DFT results

Within r²SCAN with HSE06 band edges, a native Zr interstitial in perovskite calcium zirconium sulfide in Pnma (remark: further charges may be stable) is found to have an emission width at 300 K (hole capture at charge +3) of 0.39 eV. A Ge vacancy next to H at an interstitial site in α-quartz germania in P3121 was studied in HSE06 (remark: v_Ge–H_i can rearrange into a lower defect), where its net spin moment (charge 0) equals 1 μB and its net spin moment (charge -1) equals 0 μB. O vacancy in TlVO(SO4)2 in P212121 (site 4a at 0.05 0.59 0.36) was studied in r²SCAN with HSE06 band edges (remark: further charges may be stable), where its unpaired electrons (charge +2) equals 0.00, its unpaired electrons (charge +1) equals 1 and its unpaired electrons (charge 0) equals 0.00. Within r2SCAN, Zn3GaAlSe6(11-20) surface in R3 (GaAlSe3-terminated, with Zn2Se3 beneath, from the bulk band edges) is found to have an electron affinity of 4.31 eV. Within r²SCAN+rVV10, PtAlSe4 in P2/m is found to have a formation energy of -0.57 eV per atom. Ta migration by the interstitial mechanism in SiC in P63mc (4H, charge 0, unpaired electrons: 1) was studied in HSE06, where its migration barrier (within the (0 0 1) plane) equals 1.96 eV. A C atom occupying an O lattice site next to a Zr atom occupying a Hf lattice site in baddeleyite-type hafnia was studied in r2SCAN, where its metastable transition level above valence band (+5/+4) equals 0.60 eV, its metastable transition level above valence band (+3/+2) equals 2.08 eV, its metastable transition level above valence band (+2/+1) equals 1.97 eV, its metastable transition level above valence band (+1/0) equals 2.38 eV, its metastable transition level above valence band (0/-1) equals 1.97 eV and its metastable transition level above valence band (-1/-2) equals 2.22 eV. Li2BaMg2Si2(0001) surface in R-3m (terminated by a half layer of Ba, with Si beneath) was studied in r2SCAN, where its work function equals 1.42 eV.